First-principles data

According to LAK on r²SCAN geometries, an O atom (bonded to 1 In and 2 Zn; 3.86 Å from the defect) at an O vacancy holding one H (charge +1; as H on metal; the missing O was bonded to 1 In, 1 Ga and 1 Zn; nearest metals In at 2.1 Å, Zn at 2.4 Å, Ga at 3.3 Å, In at 3.5 Å and Zn at 3.7 Å) in amorphous InGaZnO$_{4}$ with a low mass density of 5.24 g cm⁻³ (remark: such values missed their lab check; a learned potential made the glass; includes a lasting rearrangement of the glass) has a quadrupole coupling C_Q of ¹⁷O of 2.35 MHz.